Simulation summary

Compound & Space group & Case & Functional & Result \\
\hline
AlSc$_{2}$N$_{3}$ & C2/m & - & DFT (LDA) & theoretical energy band gap 0.3 eV \\
AgCo$_{4}$Se$_{8}$ & F-43m & - & DFT (LDA) & density of states within about 0.4 eV of the Fermi energy 0.653 states/eV per atom \\
TiZr$_{3}$N$_{4}$ & Cmmm & - & DFT (LDA) & density of states within about 0.4 eV of the Fermi energy 0.371 states/eV per atom \\
M-type TaYO$_{4}$ & - & Ir incorporated on the Ta sublattice (IrTa), 1 in 4 & r²SCAN+rVV10 & cell spin magnetic moment 2 μ_B; highest spin moment of any atom 0.899 μ_B \\
ZrAg$_{2}$Rb$_{2}$S$_{2}$Se$_{2}$ & C2 & - & DFT-r2SCAN & unit cell dimension a 6.174 Å; lattice constant b 13.79 Å; c-axis lattice parameter 6.157 Å \\
Sn$_{2}$Zn$_{2}$As$_{3}$Sb & C2 & Cd incorporated on the Zn sublattice (CdZn), 1 in 8 & DFT-PBEsol & energy of substitution 0.3 eV \\
NaO(1 0 0) surface & Immm & 12.5 Å film & vdW-DF-C09 & surface energy γ 0.8 J m⁻² \\
Fe$_{11}$Si$_{5}$ & Pm-3m & - & DFT-HSE06 & density of states within about 0.4 eV of the Fermi energy 0.425 states/eV per atom; highest spin moment of any atom 2.944 μ_B \\
Pt5PdAg2 & C2/m & neutral Pd-on-Ag antisite, 32-atom cell & DFT-PBEsol & density of states within about 0.4 eV of the Fermi energy 1.235 states/eV per atom \\
Co$_{5}$GeSi$_{4}$(1 1 0) surface & P4/m & 13.6 Å film & DFT-HSE06 & work function 4.6 eV \\
AlGaBP$_{3}$ & P3m1 & neutral B antisite on the P site (BP) (site 2 of 6), 48-atom cell, from the pure elements & SevenNet-l3i5+D3(BJ) (machine-learned potential) & defect formation enthalpy ΔH$_{f}$ 2.6 eV \\
NaCP & Pmmn & - & DFT-PBEsol & volume per atom 21 Å³ per atom \\